Computed values

compound, method, remark, result
(33-67) symmetric tilt grain boundary about the [1-100] axis in hcp Ru, r²SCAN, this method missed its lab check, grain boundary energy (γ_gb) 1.839 J/m²; area-normalized excess volume 0.28 Å
(33-62) twin plane in WC-type WC, PBEsol, not checked against measurements, GBE (grain boundary energy) 4.129 J/m²
the asymmetric 50.1° grain boundary (2 -3 0)/(-2 8 -7) (Σ39) in fluorite CoSi2, RPBE, not checked against measurements; a lower structure may exist, grain boundary energy (γ_gb) 1.12 J/m²
twin boundary on the (314) plane in C11b MoSi2, PBEsol, not checked against measurements, GBE (grain boundary energy) 2.096 J/m²
Σ5 (310)[001] symmetric tilt grain boundary in CsCl-type NiAl, r²SCAN, not checked against measurements, grain boundary energy (γ_gb) 1.22 J/m²; area-normalized excess volume 0.39 Å
(11-24) twin boundary in WC-type MoP, RPBE, not checked against measurements, GBE (grain boundary energy) 1.614 J/m²
Σ39 (752)[-111] symmetric tilt grain boundary in bcc Nb, PBEsol, the same calculation in r2SCAN missed its lab check, GBE (grain boundary energy) 1.169 J/m²
the Σ43 (335)[1-10] symmetric tilt grain boundary in diamond-cubic Si, HSE06, not checked against measurements; may depend on the cell's size, GBE (grain boundary energy) 0.375 J/m²
the Σ29 (520)[001] symmetric tilt grain boundary in CsCl-type IrAl, PBEsol, not checked against measurements, GBE (grain boundary energy) 1.468 J/m²
Σ59 (7-13)[11-2] symmetric tilt grain boundary in fcc Al, r²SCAN, this method missed its lab check, grain boundary energy (γ_gb) 0.649 J/m²; area-normalized excess volume 0.48 Å
Σ19 (116)[1-10] symmetric tilt grain boundary in fcc Ir, r²SCAN, this method missed its lab check; may include another fault beside the boundary; may depend on the cell's size, grain boundary energy (γ_gb) 1.715 J/m²; area-normalized excess volume 0.32 Å
Σ99 (557)[1-10] symmetric tilt grain boundary in diamond-cubic C, r²SCAN, not checked against measurements; a lower structure may exist, GBE (grain boundary energy) 2.668 J/m²; BFV (boundary free volume per unit area) 0.24 Å
the Σ65 (970)[001] symmetric tilt grain boundary in bcc W, RPBE, the same calculation in r2SCAN missed its lab check, GBE (grain boundary energy) 1.825 J/m²
Ge (diamond cubic) Σ17[1-10](223) STGB, HSE06, not checked against measurements; a lower structure may exist; may depend on the cell's size, GBE (grain boundary energy) 0.391 J/m²
"fcc Au grain boundary (Σ13, symmetric tilt, rotation axis [-111], GB plane (431))", PBEsol, the same calculation in r2SCAN missed its lab check; may depend on the cell's size, GBE (grain boundary energy) 0.535 J/m²
the Σ17 (410)[001] symmetric tilt grain boundary in fcc Rh, PBEsol, the same calculation in r2SCAN missed its lab check, GBE (grain boundary energy) 1.831 J/m²
Σ = 3 [1-10] (22-1)//(001) asymmetrical tilt boundary in NaCl-type TiN, PBEsol, not checked against measurements, GBE (grain boundary energy) 2.471 J/m²
"WSi2 (C11b), (1 1 12)[1-10] symmetric tilt grain boundary", r²SCAN, not checked against measurements, GBE (grain boundary energy) 2.700 J/m²; BFV (boundary free volume per unit area) 0.35 Å
twin boundary on the (31-41) plane of hcp Os, r²SCAN, this method missed its lab check, grain boundary energy (γ_gb) 2.504 J/m²; area-normalized excess volume 0.35 Å
(11-24) symmetric tilt boundary about the [1-100] axis in hexagonal close-packed Ti, RPBE, the same calculation in r2SCAN missed its lab check; may depend on the cell's size; the boundary is a wide layer, GBE (grain boundary energy) 0.436 J/m²
Σ3 (110)/(114)[1-10] ATGB of CsCl-type RhAl, RPBE, not checked against measurements, GBE (grain boundary energy) 1.230 J/m²
asymmetric 83° grain boundary (0 1 -3)/(-5 6 7) in D022 Al3Ti, PBEsol, not checked against measurements, grain boundary energy (γ_gb) 1.33 J/m²
"Σ3 asymmetric tilt GB in fcc Cu, (7 7 -11) plane of one grain facing (-5 -5 13) of the other, tilt axis [1-10]", RPBE, the same calculation in r2SCAN missed its lab check; a lower structure may exist, GBE (grain boundary energy) 0.529 J/m²
twin boundary on (32-52) in hcp Zr, PBEsol, the same calculation in r2SCAN missed its lab check; a lower structure may exist; may depend on the cell's size, GBE (grain boundary energy) 0.542 J/m²
(-221) twin boundary in m-HfO2, PBEsol, not checked against measurements; may depend on the cell's size, GBE (grain boundary energy) 1.201 J/m²
Σ33 symmetric tilt boundary with boundary plane (225) and tilt axis [1-10] in CsCl-structured RuAl, PBEsol, not checked against measurements; a lower structure may exist, GBE (grain boundary energy) 1.358 J/m²
Σ5 (210)[001] symmetric tilt grain boundary in rock-salt TiC, PBEsol, not checked against measurements, GBE (grain boundary energy) 2.184 J/m²
Σ9 (221)[1-10] symmetric tilt grain boundary in L12 Al3Sc, RPBE, not checked against measurements, GBE (grain boundary energy) 0.778 J/m²
asymmetric 33.6° grain boundary (-2 -13 5)/(-3 -3 2) (Σ33) in CsCl-type ScAl, PBEsol, not checked against measurements; a lower structure may exist; may depend on the cell's size, grain boundary energy (γ_gb) 0.7 J/m²
Σ51 (117)[1-10] symmetric tilt grain boundary in rock-salt HfN, r²SCAN, not checked against measurements, grain boundary energy (γ_gb) 1.761 J/m²; area-normalized excess volume 0.97 Å
the Σ3 (55-1)/(117)[1-10] asymmetric tilt grain boundary in bcc Mo, RPBE, the same calculation in r2SCAN missed its lab check, GBE (grain boundary energy) 1.424 J/m²
high-angle Σ5 (210)[001] symmetric tilt GB of fcc Ag, RPBE, the same calculation in r2SCAN missed its lab check, GBE (grain boundary energy) 0.462 J/m²